- BaAuIn3 in I4mm: DFT (PBEsol) near-Fermi-level density of states (DOS, window half-width ≈ 0.2 eV) 0.399 states/eV per atom, G_Hill 22.12 GPa, modulus of elasticity (Hill average) 58.30 GPa, elastic constant C11 84.30 GPa, elastic constant C12 20.74 GPa, elastic constant C13 49.71 GPa
- CaSnTeO6 in P312: DFT (PBEsol) elastic Debye temperature θ_D 434.7 K
- In5NP4 in R3m: DFT (PBEsol) mean atomic volume 23.3 Å³/atom
- Sn2GeSe3 in P3m1: MACE-MPA-0 (machine-learned potential) (remark: doubtful) elastic constant C44 38.15 GPa, Voigt-Reuss-Hill Poisson ratio ν_VRH 0.310, longitudinal sound velocity v_l (polycrystalline) 3.718 km s⁻¹, isotropic aggregate V_S 1.951 km s⁻¹, elastic Debye temperature θ_D 219.7 K
- W2Y2S9 in P-1: PET-OMAD-S (machine-learned potential) G_Hill 23.89 GPa, modulus of elasticity (Hill average) 60.97 GPa, Voigt-Reuss-Hill Poisson ratio ν_VRH 0.276, longitudinal sound velocity v_l (polycrystalline) 3.913 km s⁻¹, isotropic aggregate V_S 2.176 km s⁻¹, elastic Debye temperature θ_D 261.0 K
- double perovskite barium indium tantalate: r2SCAN-L mean atomic volume 14.4 Å³/atom
- Au6Pd2Sc3Hf in I4mm: PET-OMat-S (machine-learned potential) mean atomic volume 18.3 Å³/atom
- PdNi2Co in R-3m: DFT (PBEsol) E_f 0.06 eV/atom
- BeGePAs in Cc: TPSS effective mass of electrons 0.33 m₀
- Sc2S2Te in Immm, under biaxial strain of +3% in the (100) plane: DFT (PBEsol) theoretical direct gap E_g,dir 1.069 eV
- AuAlSSe in I212121: DFT (PBEsol) E_f -0.52 eV/atom
- ZnPdLaGe2 in I-4m2: OFR2 mean atomic volume 18.9 Å³/atom